Simulation summary

r2SCAN gives Mg7ThB16 (P6/mmm) a volume of 10.3 Å³/atom.

a fit to the RPA's screening (on r2SCAN's bands) predicts that Al2GeTe (I-42d) has an inverse range of the screening of 1.14 Å⁻¹.

r2SCAN gives Ta8Sc7N16 (P-3m1) a bulk modulus of 274 GPa.

r2SCAN gives rhombohedral BTO (R3m) a shear modulus of 52 GPa and a Young's modulus of 137 GPa. As measured, BaTiO3 (P4mm) has a Young's modulus of 105 GPa (ceramic, poled, typical value). As measured, BaTiO3 (tetragonal, P4mm) has a shear modulus of 67 GPa (293 K, polycrystal average from single-crystal data).